{"formula": "short-circuited SrRuO3/PbTiO3/SrRuO3 (001) capacitor with a tetragonal P4mm film and SrO-terminated electrodes", "case": "17 cation planes thick, ending in TiO2, cubic perovskite SrRuO3 strained to fit the film, abrupt single-domain model, with Zr in place of all the outermost cations at its top interface, polarized toward the top interface, planes counted from the interface that the polarization points away from", "xc": "r²SCAN+rVV10", "remark": "not checked against measurements", "cation–anion polar displacement along the film normal in cation plane 13 [Å]": 0.23, "cation–anion polar displacement along the film normal in cation plane 14 [Å]": 0.28, "cation–anion polar displacement along the film normal in cation plane 15 [Å]": 0.23, "cation–anion polar displacement along the film normal in cation plane 16 [Å]": 0.27, "cation–anion polar displacement along the film normal in cation plane 17 [Å]": 0.44}
{"formula": "shorted ferroelectric capacitor with P4mm BaTiO3(001) meeting the terminal Ir plane of IrAl(001) at both interfaces", "case": "16 cation planes thick, ending in TiO2 below and BaO above, CsCl-type IrAl strained to fit the film, abrupt single-domain model, polarized toward the top interface, planes counted from the interface that the polarization points away from", "xc": "r²SCAN+rVV10", "remark": "not checked against measurements; the electrode is strained by up to 6.2%", "cation–anion polar displacement along the film normal in cation plane 13 [Å]": 0.15, "cation–anion polar displacement along the film normal in cation plane 14 [Å]": 0.15, "cation–anion polar displacement along the film normal in cation plane 15 [Å]": 0.15, "cation–anion polar displacement along the film normal in cation plane 16 [Å]": 0.17}
{"formula": "T-phase (P4mm) KNbO3 (001) layer between two grounded Pt (001) contacts", "case": "17 cation planes thick, ending in KO, fcc Pt strained to fit the film, abrupt single-domain model, planes counted from the interface that the polarization points away from", "xc": "r²SCAN+rVV10", "remark": "not checked against measurements", "cation–anion polar displacement along the film normal in cation plane 13 [Å]": 0.06, "cation–anion polar displacement along the film normal in cation plane 14 [Å]": 0.11, "cation–anion polar displacement along the film normal in cation plane 15 [Å]": 0.05, "cation–anion polar displacement along the film normal in cation plane 16 [Å]": 0.13, "cation–anion polar displacement along the film normal in cation plane 17 [Å]": -0.19}
{"formula": "T-phase (P4mm) BaTiO3 (001) layer between two grounded Ir (001) contacts", "case": "17 cation planes thick, ending in TiO2, fcc Ir strained to fit the film, abrupt single-domain model, planes counted from the interface that the polarization points away from", "xc": "r²SCAN+rVV10", "remark": "not checked against measurements", "cation–anion polar displacement along the film normal in cation plane 13 [Å]": 0.09, "cation–anion polar displacement along the film normal in cation plane 14 [Å]": 0.06, "cation–anion polar displacement along the film normal in cation plane 15 [Å]": 0.07, "cation–anion polar displacement along the film normal in cation plane 16 [Å]": 0.03, "cation–anion polar displacement along the film normal in cation plane 17 [Å]": 0.10}
{"formula": "parallel-plate capacitor of wurtzite-type AlN(0001) with both Pt(111) plates grounded", "case": "16 cation planes thick, fcc Pt strained to fit the film, abrupt single-domain model, planes counted from the interface that the polarization points away from", "xc": "r²SCAN+rVV10", "remark": "not checked against measurements; an electrode reconstructed", "cation–anion polar displacement along the film normal in cation plane 13 [Å]": 0.59, "cation–anion polar displacement along the film normal in cation plane 14 [Å]": 0.59, "cation–anion polar displacement along the film normal in cation plane 15 [Å]": 0.59, "cation–anion polar displacement along the film normal in cation plane 16 [Å]": 0.63}
{"formula": "short-circuited SrRuO3/BaTiO3/SrRuO3 (001) capacitor with a tetragonal P4mm film and RuO2-terminated electrodes", "case": "17 cation planes thick, ending in BaO, cubic perovskite SrRuO3 strained to fit the film, abrupt single-domain model, planes counted from the interface that the polarization points away from", "xc": "r²SCAN+rVV10", "remark": "not checked against measurements", "cation–anion polar displacement along the film normal in cation plane 13 [Å]": 0.07, "cation–anion polar displacement along the film normal in cation plane 14 [Å]": 0.08, "cation–anion polar displacement along the film normal in cation plane 15 [Å]": 0.07, "cation–anion polar displacement along the film normal in cation plane 16 [Å]": 0.07, "cation–anion polar displacement along the film normal in cation plane 17 [Å]": 0.10}
{"formula": "a shorted capacitor of tetragonal (P4mm) BaTiO3 (001) between TiC(001) electrodes", "case": "17 cation planes thick, ending in TiO2, rock-salt TiC strained to fit the film, abrupt single-domain model, planes counted from the interface that the polarization points away from", "xc": "r²SCAN+rVV10", "remark": "not checked against measurements; the electrode is strained by up to 8.2%", "cation–anion polar displacement along the film normal in cation plane 13 [Å]": 0.09, "cation–anion polar displacement along the film normal in cation plane 14 [Å]": 0.07, "cation–anion polar displacement along the film normal in cation plane 15 [Å]": 0.07, "cation–anion polar displacement along the film normal in cation plane 16 [Å]": 0.10, "cation–anion polar displacement along the film normal in cation plane 17 [Å]": -0.01}
{"formula": "a shorted capacitor of tetragonal (P4mm) BaTiO3 (001) between IrO2-ended SrIrO3(001) electrodes", "case": "17 cation planes thick, ending in BaO, cubic perovskite SrIrO3 strained to fit the film, abrupt single-domain model, planes counted from the interface that the polarization points away from", "xc": "r²SCAN+rVV10", "remark": "not checked against measurements", "cation–anion polar displacement along the film normal in cation plane 13 [Å]": 0.06, "cation–anion polar displacement along the film normal in cation plane 14 [Å]": 0.07, "cation–anion polar displacement along the film normal in cation plane 15 [Å]": 0.06, "cation–anion polar displacement along the film normal in cation plane 16 [Å]": 0.05, "cation–anion polar displacement along the film normal in cation plane 17 [Å]": 0.14}